DFT results

Mo₃SSe₃Te₂ [P3m1, trigonal]; r2SCAN+rVV10; volume 21.8 Å³ per atom